Computed values

1. a shorted capacitor of polar (Pca21) ZrO2 (001) between Ti-ended TiN(111) electrodes, 8 cation planes thick, rock-salt TiN strained to fit the film, abrupt single-domain model, polarization counted from cubic fluorite: TASK on r2SCAN+rVV10 geometries (remark: not checked against measurements; a band edge is near the Fermi level in r2SCAN+rVV10, so carriers may spill into the film) out-of-plane electric field E_film (negative if opposed to the polarization P) -4.8 MV/cm
2. vacuum-separated Hf0.5Zr0.5O2 (210) slab containing 3 cation planes and constructed from the antipolar orthorhombic structure (space group Pbca), indexed on a 10.0 × 5.2 × 5.1 Å cell, Hf and Zr in alternate planes, bare: HSE06 on r2SCAN+rVV10 geometries (remark: not checked against measurements; it may have no barrier to the lower form; only metastable; the k-mesh can miss a band edge) ionisation potential averaged over the two faces 5.94 eV, χ (mean of both faces) 1.67 eV, calculated Eg (counting any surface states) 4.28 eV
3. ruthenium monosilicide [Pm-3m], randomly located ruthenium vacancy defects (V_Ru), 2.8 per 100 lattice sites, or 6% of the Ru sites: PBEsol rms displacement u_rms of atoms from their lattice sites 0.06 angstrom, largest principal strain against the perfect crystal at equal volume (in any cell, uncertain by up to 2 points) 0.1 %
4. amorphous InGaZnO_x (In/Ga/Zn molar ratio 1/3/2), O atom (bonded to 2 Ga and 1 Zn at 1.83 to 2.04 Å), defect-free, quenched sample 3: LAK on r2SCAN geometries (remark: such values missed their lab check; a learned potential made the glass; the sign means little, as η is near 1) ¹⁷O quadrupolar coupling constant C_Q -4.35 MHz